First-principles data

- one Nb atom on a free-standing GaSe monolayer missing one Se atom from its upper face, landing site for approach from below: r²SCAN+rVV10 (remark: this method missed its lab check) z − z_mid, with z_mid the mid-plane of the sheet -3.97 Å
- one strontium atom on an unsupported 1T-phase PtS2 monolayer with one sulfur vacancy on the upper side, relaxed adsorption geometry, approach from above: r²SCAN+rVV10 (remark: this method missed its lab check) z − z_mid, with z_mid the mid-plane of the sheet 2.25 Å
- one Nb atom on free-standing monolayer 1H-MoTe2 with O in place of one Te of the upper face, at its deepest site: r²SCAN+rVV10 z − z_mid, with z_mid the mid-plane of the sheet 0.05 Å, Nb Bader charge 1.23 e, m_Hirshfeld(Nb) 0.13 μB, net magnetic moment (spin) 1 μB, nearest-neighbor Nb–O distance 2.22 Å, nearest-neighbor Nb–Mo distance 2.60 Å
- one vanadium atom on an unsupported 1T-phase HfSe2 monolayer with one selenium vacancy on the upper side, relaxed adsorption geometry, approach from above: r²SCAN+rVV10 (remark: this method missed its lab check) z − z_mid, with z_mid the mid-plane of the sheet 2.04 Å